Simulation summary

## BaAgPb6 [P4/mmm, #123]
DFT (PBEsol) results
volume: 32.5 A^3/atom